Crystal  Case  Method  Remark  Energy cost of removing a neutral SiF group with both fragment and surface held rigid [eV]
Si(111) with an on-top Cl monolayer (one per top Si) in which F replaces Cl at an areal density of 7.8 nm⁻²  recoil ejection of SiF from the surface, entire SiF fragment knocked perpendicularly away from the surface, initially held by 3 Si–Si bonds with its Si atom 1.61 Å lower than the highest atom, lateral cell area 1.15 nm², 0 K  DFT (r2SCAN)  this method missed its lab check on differences between elements' cohesive energies  6.08